DFT results

crystal & space group & case & method & remark & result \\
\hline
Hg6TeS5 & P31m & - & Stillinger-Weber (force field) & without LO-TO splitting & highest Γ-point phonon frequency 347 cm-1 \\
VZnGa & P63/mmc & at 3 GPa & PBEsol+D3(BJ)-ATM & - & density of states within about 0.2 eV of the Fermi energy 0.605 states/eV per atom; degree of spin polarisation around E_F 41.40 %; largest atomic spin magnetic moment 0.899 μ_B; MCA energy (positive for easy-axis anisotropy) -0.066 meV/atom; MCA energy density (+ easy axis, − easy plane) -0.804 MJ/m³; orbital magnetic moment μ_L of the most magnetic species -0.014 μ_B \\
BaLa2MgS5 & I4/mcm & - & r²SCAN & - & mean atomic volume 25 Å³/atom \\
Pt2ZnPb2 & P-3m1 & - & HISS+SOC & - & mean atomic volume 21 Å³/atom \\